DFT results

Compound & Space group & Case & Theory & Remark & Result & observed \\
\hline
Heusler Co$_{2}$GaMn & Fm$\bar{3}$m & +4.5% uniaxial strain along [111] & LDA & - & magnetic moment per atom 1.0 μB per atom & unstrained Co2GaMn (cubic Heusler, Fm-3m): saturation moment per atom 1.01 μB \\
HfPdGa & P-6m2 & - & PBEsol & without LO-TO splitting & maximum zone-center phonon frequency (no LO-TO splitting) 232 1/cm & - \\
Y3InO & Pm-3m & - & mBEEF & - & V/N 22 Å3/atom & - \\
hafnium copper zinc nitride Hf$_{4}$CuZnN$_{2}$ & P$\bar{6}$m2 & - & PBEsol & without LO-TO splitting & maximum zone-center phonon frequency (no LO-TO splitting) 536 1/cm & - \\
AlGa$_{2}$PSb$_{2}$ & P3m1 & +0.75% uniaxial strain along [1-100] & r2SCAN-L & - & DOS within ~0.2 eV of E$_{F}$ 0.035 states/eV per atom & - \\
scandium indium gallium nitride Sc$_{6}$InGaN$_{8}$ & R3m & - & RS-DDH & - & calculated minimum direct band gap 2.049 eV & - \\
6H-SiC & P63mc & +3% biaxial strain in the (11-20) plane, other dimensions held & DD-RSH-CAM & - & calculated band-gap energy 2.9 eV & unstrained SiC (6H, P63mc): band gap 3.0 eV (300 K) \\
AgBr$_{3}$ClCsCuTl & P1 & - & PBEsol & - & electron effective mass 1.80 m₀ & - \\
rock salt MgSe & Fm$\bar{3}$m & - & PBEsol & - & V/N 20 Å3/atom & - \\
tungsten molybdenum tin carbide W$_{2}$MoSnC$_{4}$ & P3m1 & - & HSE06 & - & lowest zone-centre optic mode frequency (negative when imaginary) 65.38 1/cm & - \\
barium aluminum gallium selenide BaAlGaSe$_{4}$ & Ama2 & -3% uniaxial strain along [001] & PBEsol & - & ε$_{s}$ 10 & - \\
ClF$_{6}$K & R$\bar{3}$ & +2.25% uniaxial strain along [11-20] & r2SCAN & - & unit cell dimension c 7.087 Å; mass per unit volume 2.749 g/cm^3; mean nearest-neighbour (NN) spacing 1.927 Å; shortest bond length from F to its first coordination sphere 1.795 Å; longest F bond length in the first coordination shell 1.797 Å; average Poisson strain -0.462 % & - \\
sodium barium tantalum oxide NaBa$_{2}$TaO$_{5}$ & Immm & - & PBEsol & without LO-TO splitting & maximum zone-center phonon frequency (no LO-TO splitting) 679 1/cm & - \\
BaHBrCl & Pm & - & HSE06+BSE & - & binding energy of the lowest zero-momentum exciton 0.727 eV; refractive index at λ = 589 nm from the Bethe–Salpeter equation 1.942 & - \\
HfNbNi & Ima2 & - & SevenNet-0 (machine-learned potential) & without LO-TO splitting & maximum zone-center phonon frequency (no LO-TO splitting) 243 1/cm & - \\
potassium indium oxide KInO$_{2}$ & R$\bar{3}$m & - & PBEsol+D3 & - & calculated band-gap energy 2.3 eV & - \\
barium yttrium silver selenide BaYAgSe$_{3}$ & Cmcm & - & PBEsol & - & shear modulus (VRH average) 25.29 GPa; E$_{VRH}$ 64.78 GPa; Voigt-Reuss-Hill Poisson ratio ν$_{VRH}$ 0.281; aggregate compressional wave velocity V$_{P}$ 3.690 km s⁻¹; v$_{t}$ (polycrystal) 2.037 km s⁻¹ & - \\
Ni5Ge & Cmmm & - & r2SCAN & - & V/N 11 Å3/atom & - \\
AgCd2TlSe4 & I-42m & - & vdW-DF-cx & doubtful: it includes the strain energy of another functional's geometry & enthalpy of formation -0.3 eV per atom & - \\
neodymium barium nitride Nd$_{3}$BaN & Pm$\bar{3}$m & - & PET-OMat-S (machine-learned potential) & - & bulk elastic modulus 40 GPa & - \\
ZrNbMoIr intermetallic & F$\bar{4}$3m & - & TM & - & V/N 17 Å3/atom & - \\
magnesium zinc sulfide Mg$_{2}$Zn$_{3}$S$_{5}$ & I$\bar{4}$m2 & on the lattice of Mg2Zn3Se5 & HSE06 & - & calculated band-gap energy 3.0 eV & - \\
AgTi$_{4}$ intermetallic & I4/mmm & - & PET-OMat-S (machine-learned potential) & - & shear modulus (VRH average) 40.90 GPa; E$_{VRH}$ 107.7 GPa; elastic stiffness c11 163.9 GPa; elastic stiffness c12 41.29 GPa; elastic stiffness c13 84.65 GPa; elastic stiffness c33 132.4 GPa & - \\
At$_{3}$Ba$_{4}$H$_{4}$I & I4mm & - & optB88-vdW & - & V/N 31 Å3/atom & - \\
C$_{2}$SiV$_{2}$W & P6$_{3}$/mmc & - & r2SCAN & - & DOS within ~0.4 eV of E$_{F}$ 0.713 states/eV per atom & - \\
SrMg4 & I4/m & - & SevenNet-l3i5 (machine-learned potential) & without LO-TO splitting & maximum zone-center phonon frequency (no LO-TO splitting) 229 1/cm & - \\
Cd$_{5}$S$_{2}$Se$_{3}$ & R3m & +1% biaxial strain in the (0001) plane, other dimensions held & PET-OMat-S (machine-learned potential) & - & strain energy 1.906 meV atom⁻¹; average in-plane normal stress (+ tensile, − compressive) 1.050 GPa & - \\
Ti$_{3}$W$_{2}$Ru intermetallic & P4/mmm & - & PBEsol & - & bulk elastic modulus 214 GPa & - \\
RbK2ReO4 & I-4 & -1.6% biaxial strain in the (001) plane & PBEsol & - & strain energy 2.137 meV atom⁻¹; average in-plane normal stress (+ tensile, − compressive) -1.110 GPa & - \\
2H-MoTe$_{2}$ & P6$_{3}$/mmc & - & PBEsol on HSE06 bands+SOC & - & μ$_{e}$ in the basal plane at 300 K 144.2 cm² V⁻¹ s⁻¹; mean electron mobility transverse to the applied stress at 300 K 144.2 cm² V⁻¹ s⁻¹; directionally averaged hole mobility at 300 K 94.42 cm² V⁻¹ s⁻¹; in-plane (ab) hole mobility at 300 K 116.3 cm² V⁻¹ s⁻¹; μ$_{h}$,c (300 K) 50.66 cm² V⁻¹ s⁻¹; hole mobility parallel to the applied stress at 300 K 50.66 cm² V⁻¹ s⁻¹ & - \\
cadmium calcium telluride CdCaTe$_{2}$ & P4/mmm & - & vdW-DF3-opt1 & - & V/N 29 Å3/atom & - \\
CuInAl3GaO8 & R3m & -1.5% biaxial strain in the (0001) plane & HSE06 & - & lowest zone-centre optic mode frequency (negative when imaginary) 111.6 1/cm & - \\